{"compound": "amorphous InGaZnO4", "system": "O atom (bonded to 2 Ga and 1 Zn; 3.03 Å from the defect) at an O vacancy holding one H (charge -1; as H on metal; the missing O was bonded to 1 Ga and 2 Zn; nearest metals Ga at 1.8 Å, Zn at 2.1 Å, In at 2.5 Å, Zn at 3.0 Å and Zn at 3.4 Å)", "method": "r2SCAN", "remark": "such values missed their lab check; a learned potential made the glass; metals trap two of the electrons, and in HSE06 such forms are almost never as stable as charge +1; includes a lasting rearrangement of the glass", "quadrupole coupling C_Q of ¹⁷O [MHz]": 5.36, "field-gradient asymmetry η": 0.28}
{"compound": "amorphous Ga2O3", "system": "O atom (bonded to 3 Ga; 3.43 Å from the defect) at an O vacancy (charge 0; the missing O was bonded to 3 Ga; nearest metals Ga at 1.5 Å, Ga at 1.7 Å, Ga at 2.0 Å, Ga at 2.8 Å and Ga at 3.1 Å)", "method": "r2SCAN", "remark": "such values missed their lab check; a learned potential made the glass", "quadrupole coupling C_Q of ¹⁷O [MHz]": 6.26, "field-gradient asymmetry η": 0.81}